CCSD(T)//ωB97X-D3(BJ) gives the F-loss channel forming OsF⁻ in DEA to gaseous OsF2 (remark: not checked against measurements) a thermochemical onset at 0 K of 3.38 eV.
LAK on r2SCAN geometries predicts that a Zn atom (neighbours O at 1.99, 2.01, 2.08 and 2.08 Å; nearest metal Ga at 2.86 Å; 2.27 Å from the defect) at an O vacancy (charge +2; the missing O was bonded to 1 Ga and 2 Zn; nearest metals Zn at 2.3 Å, Zn at 3.0 Å, Ga at 3.4 Å, Zn at 3.5 Å and Ga at 3.6 Å) in InGaZnO4 in the amorphous phase (remark: such values missed their lab check; a learned potential made the glass; includes a lasting rearrangement of the glass) has a C_Q (e²qQ/h) of ⁶⁷Zn of -17.5 MHz and an asymmetry ηQ of the quadrupole coupling tensor of 0.54.
optB88-vdW//r2SCAN+rVV10 predicts that the reaction AlMe3 → AlMe2* + Me* (AlMe3 = trimethylaluminium) at a full inhibitor layer of (dimethylamino)trimethylsilane (bound by SiMe3(NMe2) → SiC5H14N* + ½ H2; 1.9 per nm²), less one molecule per cell, on Ru (0001), bare (cell footprint 1.57 nm²) (remark: not checked against measurements) has a reaction energy with the products still adsorbed, referenced to the separated reactants of -1.83 eV.
r2SCAN+rVV10//rev-vdW-DF2 predicts that the reaction Cu(dmap)2* → Cu(CH3N(CH3)CH2CH(CH2)O)(dmap)* + H* on Al-terminated θ-CuAl2(001) precovered with 1.1 dmap per nm² (1.83 nm² cell, dmap: 1-dimethylamino-2-propoxide) (remark: the same calculation in rev-vdW-DF2 missed its lab check on clean surfaces' barriers; the surface itself rearranges) has an activation barrier relative to the adsorbed reactant of 1.86 eV and a saddle-point energy with respect to the gaseous reactant of -2.42 eV.
r2SCAN gives a self-supporting film (orientation (110), thickness 3 nm) of cubic Ir [Fm-3m] (thickness 22 ML, temperature 300 K, current direction [001]) (remark: not checked against measurements) a ballistic conductance per unit width G/W of 48.6 G₀/nm, a conductance per unit cross-section in the ballistic limit of 1.26 ×10¹⁵ S/m², a specific ballistic conductance (G/A) divided by its bulk value of 0.621 and a ratio of electrical conductivity to that of the bulk for a common constant relaxation time of 0.387.
PBEsol ΔSCF on r2SCAN+rVV10 geometries predicts that an F atom (bonded to Si of the surface; accepting an H bond from F) of reacted NF3 (split into N2 (with N from the slab, with no bond to the surface), 2 × F (on Si) and HF (with H from the slab, with no bond to the surface)) on a-Si3N4 with 4.3 NH2/nm² and 4.3 NH/nm² (coverage = 0.86/nm2) (remark: not checked against measurements; one small patch, and a learned potential made the glass; the surface is metastable, as it has a lower form; other products may be lower) has a chemical shift ΔEb of the fluorine 1s binding energy relative to fluorine bonded to nitrogen in NF3 vapour of -5.63 eV.
PW6B95-D3(BJ)//ωB97X-D3(BJ) gives the protonolysis reaction MoF6 + HN(CH3)2 → Mo(N(CH3)2)F5 + HF in the gas phase (remark: the same calculation in ωB97M-V missed its lab check on transition metals' reaction enthalpies) an enthalpy change of the reaction at 298 K of -22.0 kJ mol⁻¹.
ωB97M-V/SMD//B3LYP-D4 with no outer waters predicts that [Fe(OH)4]2− in water (tetrahedral, quintet) has an intrinsic atomic orbital (IAO) charge of the Fe atom of 1.33 e, a mean IAO partial charge on the OH ligands of -0.83 e, an IAO partial charge of the most positively charged hydrogen atom of 0.359 e and a net spin population (α − β) on Fe of 3.72.
r2SCAN+rVV10 predicts that HfO2 in the orthorhombic Pbcn structure with 3.12% C substitution on the cation sublattice (no applied stress, one SQS realization with cell contents Hf31CO64) has a V per cation of 36.31 Å³.
HSE06 on r2SCAN+rVV10 geometries predicts that a free-standing (001) film of 4 cation layers cut from tetragonal (P42/nmc) ZrO2 (indexed on a 3.6 × 3.6 × 5.2 Å cell, bare) (remark: not checked against measurements; the k-mesh can miss a band edge) has a mean electron affinity χ of the two faces, referenced to the bulk conduction band minimum of 3.02 eV.
r2SCAN-D4/SMD//B3LYP-D4 predicts that the aqueous oxidation of the Si-Si bond of SiF-Si under the dimer of a nine-atom cage cut from Si(100) and capped with H (a cluster model of silicon) by peracetic acid (3 further explicit waters, etchant at 1 mol/L, multistep oxidation) (remark: this method missed its lab check) has a free energy of the pre-reaction complex with respect to the isolated reactants at 25 °C of 27.8 kJ mol⁻¹, a ΔG‡(TS1) vs. separated reactants (Si–O formation + H transfer, 25 °C) of 58.6 kJ mol⁻¹, a ΔG(INT) vs. separated reactants (adduct, 25 °C) of 55.1 kJ mol⁻¹, a free energy of the second transition state (Si–O bond forming, Si–Si and O–O bonds breaking, hydrogen transfer) with respect to the isolated reactants at 25 °C of 46.7 kJ mol⁻¹ and a ΔG of the product complex vs. separated reactants (25 °C) of -474.2 kJ mol⁻¹.
harmonic transition-state theory on rev-vdW-DF2 gives the dissociation of adsorbed N2O into adsorbed N2 and O on Rh(111) (remark: this method missed its lab check on barriers) a log10 of the rate constant of the forward reaction in s⁻¹ at 200 °C of 11.7, a log10 of the rate constant of the forward reaction in s⁻¹ at 300 °C of 12.1, a log10 of the rate constant of the forward reaction in s⁻¹ at 400 °C of 12.3, a log10 of the reverse rate constant in s⁻¹ at 300 °C, per site at unit coverages of -10.7 and a log10 of the reaction probability per incident gas molecule at 300 °C of -0.1.
r2SCAN gives tetragonal WSi2(110)/TiN(111) CSL heterointerface (Ti-terminated TiN) with interstitial O (1 solute per 0.71 nm², 4:9 surface unit cell match, twist angle 0.2°, TiN strain 1.2% and 0.4%) (remark: not checked against measurements; an idealized interface, with no sites tried inside the TiN) a ΔE_seg for the preferred segregation site, vs an interstitial site in bulk WSi2 (<0 = bound) of -4.12 eV.
r2SCAN+rVV10 with HSE06 band edges predicts that Ti_Al in zinc-blende AlSb (remark: spin-orbit coupling matters here, and is left out; less sure for a partly filled d or f shell; this method missed its lab check) has a (+/0) donor level above the valence band of 0.51 eV, a (+/0) donor level below the conduction band of 1.25 eV, a (0/-) acceptor level above the valence band of 1.10 eV and a (0/-) acceptor level below the conduction band of 0.66 eV.
r2SCAN+rVV10 on r2SCAN geometries gives an extra K atom in amorphous SiO2 with one OH group to six Si (Fermi level at mid-gap) (remark: not checked against measurements; the glass is a bond-switching model) a most stable charge state of 1 e.
LC-ωPBE-D3(BJ)/SMD//B3LYP-D4 gives the splitting of the silicon–hydrogen bond of SiH(SiH3)2–H (a cluster mimicking silicon) by H3PO4 dissolved in water (direct mechanism with no adduct intermediate, 3 additional explicit waters, etchant concentration 1 mol/L) (remark: this method missed its lab check; the change with temperature is unreliable) a per-bond log10 TST rate (rate in s⁻¹) for 1 M etchant at T = 80 °C of -5.0 and a per-bond log10 TST rate (rate in s⁻¹) for 1 M etchant at T = 160 °C of -3.4.
r2SCAN+rVV10//rev-vdW-DF2 gives the dissociation of adsorbed CH2C(CH2)NH into adsorbed CH2C(CH2)N and H on Cu(111) (remark: the same calculation in rev-vdW-DF2 missed its lab check) an activation barrier relative to the adsorbed reactant of 1.69 eV.
PBE0-D3(BJ)//ωB97X-D3(BJ) gives the gas-phase protolysis Ti(N(CH3)2)4 + CH3OH → Ti(N(CH3)2)3(CH3O) + HN(CH3)2 (remark: the same calculation in ωB97M-V missed its lab check on transition metals' reaction enthalpies) an enthalpy change of the reaction at 298 K of -59.3 kJ mol⁻¹.
ωB97M-V//PBE0-D3(BJ) gives the gas-phase reaction Ta(NtBu)Et3 → Ta(NtBu)HEt2 + C2H4 (remark: not checked against measurements) a reaction enthalpy ΔHr at T = 298 K of 120.5 kJ mol⁻¹, a ΔG (298 K, 1 bar) of 80 kJ mol⁻¹, a ΔG (500 K, 1 bar) of 49 kJ mol⁻¹ and a ΔG (700 K, 1 bar) of 19 kJ mol⁻¹.
rev-vdW-DF2 gives the reaction CH3C* → CH3* + C* on Al-terminated Al3Ti(110) a r‡(C–C), breaking bond of 2.19 Å, a magnitude of the imaginary vibrational wavenumber at the saddle point, slab kept rigid of 540 cm^-1, a Bader charge on the adsorbate in the transition state (net) of -2.48 e and a zero-point energy contribution to the forward activation barrier of -0.09 eV.
HSE06 (partly with r2SCAN force constants) + T-matrix and Boltzmann transport predicts that K_Al in alpha-Al2O3 [R-3c] (defect charge -2, K in a relaxed off-site position, scattering by free carriers excluded, 1e20 defects per cm³) (remark: the same calculation in r2SCAN missed its lab check on dopants that give free carriers; the defect's scattering is probably a little low) has an average rate of phonon scattering by defects at 2 THz of 1.2 ns⁻¹, an average rate of phonon scattering by defects at 3 THz of 6.9 ns⁻¹, an average rate of phonon scattering by defects at 4 THz of 53 ns⁻¹, an average rate of phonon scattering by defects at 6 THz of 190 ns⁻¹, an average rate of phonon scattering by defects at 8 THz of 180 ns⁻¹ and an average rate of phonon scattering by defects at 12 THz of 240 ns⁻¹.
optB88-vdW//r2SCAN+rVV10 gives (cyclopentadienyl)tris(dimethylamido)hafnium adsorbed on a full inhibitor layer of 1,2,4-triazole (bound by triazole → C2H3N3*; 2.7 per nm²), less one molecule per cell, on W (110), bare (cell footprint 1.48 nm²) (remark: not checked against measurements) an energy change on adsorption of the intact molecule (negative if bound) of -2.08 eV.
rev-vdW-DF2 with spin-orbit coupling predicts that a bilayer of MoSSe (S-Mo-Se from the bottom) on MoSSe (Se-Mo-S from the bottom) in AbA BcB stacking (sites lettered from the bottom, anions in capitals, doped by two symmetric gates, carriers at 300 K, atoms held fixed, steps are vacuum above minus below, each extrapolated to the plane midway between the outermost atoms) (remark: the same calculation in r2SCAN+rVV10 missed its lab check) has an electrostatic potential step Δφ at a 2D electron density of 3×10¹³ cm⁻² of -27.9 mV.
BEEF-vdW on rescaled rev-vdW-DF2 geometries gives B in place of one Mo atom in the top plane of the Mo(110) surface (remark: the same calculation in rev-vdW-DF2 missed its lab check on pure metals) a ΔE for host + BH3(g) → host with B in place of one Mo + 3/2 H2(g) + Mo(s) of -0.31 eV and a segregation energy ΔE_seg referenced to a like site 4.4 Å beneath the surface (negative values favour this site) of -1.35 eV.
PBE0-D3(BJ)/SMD//B3LYP-D4 gives aqueous Si-O scission with HF2⁻ as the etching species (Si(OH)F2-OSiH3 cluster for SiO2) (2 additional explicit water molecules, 1 M etchant, associative mechanism) (remark: this method missed its lab check; the change with temperature is unreliable) a per-bond log10 TST rate (rate in s⁻¹) for 1 M etchant at T = 80 °C of 5.8.
LAK on r2SCAN geometries predicts that an In atom (neighbours O at 2.05, 2.14, 2.18, 2.18, 2.25 and 2.51 Å; nearest metal Ga at 2.93 Å; 5.22 Å from the defect) at an O vacancy holding one H (charge 0; as H on metal; the missing O was bonded to 3 Ga; nearest metals Ga at 1.9 Å, Ga at 1.9 Å, Ga at 2.0 Å, Ga at 3.3 Å and Ga at 3.3 Å) in amorphous In-Ga-Zn oxide (In:Ga:Zn = 1:3:2) (remark: not checked against measurements; a learned potential made the glass; it may ionize in a larger cell; the isotropic part lacks core polarization; this form is never the stable one in HSE06) has a ¹¹⁵In hyperfine tensor average (Axx + Ayy + Azz)/3 of 259 MHz, a ¹¹⁵In hyperfine interaction along the principal axis of weakest coupling of 255 MHz, a ¹¹⁵In HFCC (intermediate-magnitude principal component) of 256 MHz and a largest-magnitude principal value of the ¹¹⁵In hyperfine tensor of 267 MHz.
r2SCAN-D4//PBE0-D3(BJ) predicts that the gas-phase reaction Zn(nBu)Cl → ZnHCl + C4H8 (C4H8: 1-butene) (remark: not checked against measurements) has a HTS − H_reactants at 298 K, single step of 187.7 kJ mol⁻¹.
r2SCAN-D4/SMD//B3LYP-D4 with no outer waters predicts that the aqueous conversion of [Hf(C3H4O3)(OH)2(H2O)3] (pentagonal bipyramidal, singlet, ligand bound by 1 alcohol O and 1 carboxyl O) to [Hf(C3H4O3)(OH)2(H2O)2] (octahedral, singlet, ligand bound by 1 alcohol O and 1 carboxyl O) (balanced by liquid water; ligand, in any protonation state: L-lactate) (remark: not checked against measurements) has a standard Gibbs energy change at 25 °C of -14.2 kJ mol⁻¹.
HSE06 on r2SCAN geometries predicts that a Zn atom (bonded to 4 O; 3.53 Å from the defect) at interstitial H (charge +1; as a hydroxyl; nearest metals Zn at 2.5 Å, Zn at 2.5 Å, In at 2.6 Å, Zn at 2.7 Å and In at 2.7 Å) in amorphous mixed oxide of indium, gallium and zinc in the atomic proportions 1:1:4 (remark: such values missed their lab check; a learned potential made the glass; includes a lasting rearrangement of the glass) has a C_Q (e²qQ/h) of ⁶⁷Zn of 19.6 MHz.
HSE06 gives triclinic CsHg [P-1] (crystal structure from r²SCAN, cell edges a, b, c in order of increasing length) a ⟨vF⟩ of 3.88 ×10⁵ m/s.
PBEsol (partly with r2SCAN force constants) + T-matrix and Boltzmann transport gives As_Ga in monoclinic Ga2O3 (octahedral Ga site, +2 charge state, free-carrier scattering neglected, directionally averaged) (remark: the same calculation in r2SCAN missed its lab check on dopants that give free carriers; the defect's scattering is probably a little low) a defect concentration for a 10% reduction in lattice thermal conductivity at room temperature of 1.4e+20 per cm³.
r2SCAN-D4//ωB97X-D3(BJ) predicts that the gas-phase dissociative ionization e⁻ + NiCp → Ni⁺ + Cp + 2 e⁻ (remark: not checked against measurements) has a thermochemical onset at 0 K of 11.03 eV.